DFT results

We ran ωB97X-D3(BJ) on the transition state for gas-phase addition of HCHO to MoO₂F₂ to form Mo(HCOO)(OH)F₂ (singlet path, step 1 of 2) and found that its O-C Mayer bond order (additional bond between the two reactants) is 0.36 and its total Hirshfeld charge on the first reactant's atoms is -0.05 e.